compound; symmetry; case; functional; remark; result
half-Heusler MgCuSb; F-43m; r2SCAN structure; r²SCAN+SOC; -; average Fermi velocity 5.83 ×10⁵ m/s
metallic silver (Ag); Fm-3m, cubic; Ag-site Fe at the (111) ISF; DFT (r2SCAN); an electronic state is unsure; "iron Bader net charge at the nearest site to the fault plane 0.50 e; distance between iron and its closest atom, for Fe on the site nearest the fault plane 2.862 Å; net atomic charge of Fe from Bader analysis, far from the fault 0.50 e; nearest-neighbor distance of Fe far from the fault 2.859 Å; ΔV_rel at a site remote from the fault plane -3.4 Å3"
two-atom system of uncharged Cu and Mo in free space; -; lowest state identified, spin-unrestricted SCF; scalar-relativistic r²SCAN; -; "net number of unpaired spins at a separation of 0.3 Å 3; net number of unpaired spins at a separation of 0.35 Å 3; net number of unpaired spins at a separation of 0.4 Å 3; net number of unpaired spins at a separation of 0.45 Å 3; net number of unpaired spins at a separation of 0.5 Å 3; net number of unpaired spins at a separation of 0.6 Å 3"
diamond cubic elemental silicon; -; O–Sb defect pair (O_i–Sb_Si), charge +1, atom: Si with 1 O at 1.60 Å, 2 Si at 2.31 Å and 1 Sb at 2.55 Å, 1.6 Å from the defect; PBEsol ΔSCF on r²SCAN geometries; "such values missed their lab check; one k-point can split like atoms by about 0.3 eV; the frozen core may make Si's shifts 10 to 20% too large"; Si 2p core-level binding energy shift from the defect-free crystal 1.07 eV
β-trisilicon tetranitride; -; vacancy–Mg defect pair (V_N–Mg_Si), N sublattice position coordinated by 3 Si atoms, mean separation 1.73 Å, total spin magnetization 0 μB (charge state +1), 1 μB (charge state 0); hybrid DFT (HSE06); "one charge is never the lowest (negative U); such values missed their lab check"; emission FWHM at 0 K for electron capture in charge state +1 0.63 eV
gaseous c-C2H4O; -; name: ethylene oxide; B2GP-PLYP-D3(BJ)//ωB97X-D3(BJ); "not checked against measurements; the ion is at best metastable"; "adiabatic EA (anion rearranges during geometry optimization) -0.69 eV; vertical detachment energy (VDE) of the structurally rearranged anion 1.74 eV"
4L MoSe2 with the stacking sequence AbA/BcB/CaC/AcA; -; stacking order: bottom → top, anions: uppercase; HSE06 on r²SCAN+rVV10 geometries; not checked against measurements; "VBM at Γ relative to the vacuum level above -5.469 eV; layer-projected weight of the valence band maximum (VBM) on layer 1 from the bottom 6 %; layer-projected weight of the valence band maximum (VBM) on layer 2 from the bottom 33 %; layer-projected weight of the valence band maximum (VBM) on layer 3 from the bottom 48 %; layer-projected weight of the valence band maximum (VBM) on layer 4 from the bottom 14 %; conduction band edge at a fraction 0.56 of the path from Γ to K with respect to the vacuum level above the slab -3.929 eV"
electron-impact ion-pair formation from gas-phase RuO3F2 giving RuO2F2⁺ and O⁻; -; -; CCSD(T)//ωB97X-D3(BJ); "not checked against measurements; some of this molecule's thresholds have a large triples correction"; thermodynamic threshold energy at 0 K 11.40 eV
gaseous isocyanic acid (HNCO); -; N atom (bonded to H and C), isolated molecule; r²SCAN ΔSCF on r²SCAN+rVV10 geometries; -; "EB(N 1s) (E_vac = 0, calibrated to one experimental line) 406.45 eV; N 1s binding energy shift relative to N bonded to 3 H in gas-phase NH3 0.93 eV; N 1s CLS in the initial-state approximation, relative to N bonded to 3 H in an isolated NH3 molecule 1.42 eV; screening term in ΔEB(N 1s) relative to N bound to 3 H in NH3(g) -0.49 eV"
disilicon dinitride oxide (Si2N2O); Cmc2_1, orthorhombic; Sb at the Si position, charge +1, atom: O with 1 Si at 1.66 Å and 1 Sb at 1.87 Å, 1.9 Å from the defect; DFT (r2SCAN); -; "QTAIM atomic charge of O in the ground state -1.40 e; change in O Bader charge relative to the perfect crystal 0.24 e"
AlCl3 adsorbed on bare Ge(100), with buckled dimers (p(2×2)); -; coverage 0.78 per nm², intact; rev-vdW-DF2//r²SCAN+rVV10; "the same calculation in r2SCAN+rVV10 missed its lab check; counts from the monomer, though the vapour can be largely dimers"; E_slab+ads − E_slab − E_ads,free -1.55 eV
elementary step CH3C(CH3)CH3* + * → CH3C(CH2)CH3* + H* on RuAl(100) with Al termination; -; -; rev-vdW-DF2; this method missed its lab check; energy barrier for the surface reaction from the adsorbed initial state 1.41 eV
thermal ALD of NbSi2 on Si-terminated NbSi2(10-12) from NbCp(CO)4, then SiH2I2; -; doses: 10 Pa for 2 s then 100 Pa for 10 s, with 5 s purges; a mean-field microkinetic model on r²SCAN+rVV10//rev-vdW-DF2 (worse than guessing on published processes); "this model missed its lab check; the model has no sink for the precursor's carbon, so any that stays limits growth; saturation is unsure, as dense layers rebuild the surface; no growth of NbSi2, with solid SiC favoured; that may be false, as this functional puts deposition too far uphill"; "net Nb loading per cycle at T = 400 °C 0.00 atoms/nm²; net Si loading per cycle at T = 400 °C 0.00 atoms/nm²"
CH3CH(ads) → CH2CH(ads) + H(ads) on Si-terminated RhSi(011) (MnP type, axes b < a < c); -; -; harmonic transition-state theory on optB88-vdW//rev-vdW-DF2; the same calculation in rev-vdW-DF2 missed its lab check on barriers; "log10 kf(200 °C) in s⁻¹ 4.3; log10 kf(300 °C) in s⁻¹ 5.8; log10 kf(400 °C) in s⁻¹ 6.8; log10 of the reverse rate constant in s⁻¹ at 300 °C, per site at unit coverages 5.2"
polar orthorhombic (Pca21) HfO2 with Mg on 3.12% of the cation sites and compensating vacancies on 1.56% of the O sites; -; film orientation (111), biaxial strain -3%, alloy model: one Hf31MgO63 SQS, domain state: single, tensor axes: 1 = long axis, 3 = P direction from the fluorite reference; r²SCAN+rVV10; not checked against measurements; "elastic constant C11 459 GPa; elastic constant C22 428 GPa; elastic constant C33 407 GPa; elastic constant C23 147 GPa; elastic constant C13 151 GPa; elastic constant C12 194 GPa"
wurtzite ZnO; P63mc; Sn on Zn's site, charge +1, spin 1/2, about C3v symmetry, nucleus: O with 4 Zn at 1.95 to 1.97 Å, 4.99 Å from the atom with the most spin, mean of 3 alike; hybrid DFT (HSE06); probably depends on the cell's size; "¹⁷O isotropic hyperfine coupling constant -12.2 MHz; oxygen-17 anisotropic hyperfine constant b, defined by A∥ = a + 2b -0.54 MHz; ¹⁷O CQ -0.20 MHz; electric field gradient asymmetry parameter 0.20; Voronoi atomic spin population ρ 0.006 electrons; s-orbital spin population in the atom's PAW sphere 0.001 electrons"